Calculated properties

a-SiO2 (4.1 OH/nm²), O atom (in a molecule with no bond to the surface; bonded to H and C; donating an H bond to O) of intact adsorbed hexafluoroacetylacetone (enol), coverage 0.69 per nm²
functional: r²SCAN on r²SCAN+rVV10 geometries
remark: one small patch, and a learned potential made the glass; the surface is metastable, as it has a lower form
ground-state QTAIM charge of O: -1.17 e
O Bader charge (core-hole state, incl. hole charge): -0.72 e
core-hole-induced increase in the adsorbate's Bader electron count (overestimates CT): 0.05

monoclinic hafnium oxide, Ti_Hf–O_i complex, charge +2
functional: r²SCAN
net Bader charge of one oxygen atom located 3.7 Å from the centre of the defect: -1.34 e
net Bader charge of one hafnium atom located 3.7 Å from the centre of the defect: 2.67 e

(0001)-oriented α-Al2O3 with its surface hydroxylated to 15.3 bridging OH per nm², O atom (in C2H7OSi; bonded to H and Si; accepting an H bond from O, donating an H bond to O) of the adsorbed product of the step O-SiMe2(NMe2)* + H2O → O-SiMe2(OH)* + HNMe2 (earlier: SiMe2(NMe2)2 binds at O-H and loses NMe2 as HNMe2), coverage 0.73 per nm²
functional: r²SCAN on r²SCAN+rVV10 geometries
remark: the product may have lower forms
ground-state QTAIM charge of O: -1.47 e
O Bader charge (core-hole state, incl. hole charge): -0.86 e
core-hole-induced increase in the adsorbate's Bader electron count (overestimates CT): 0.16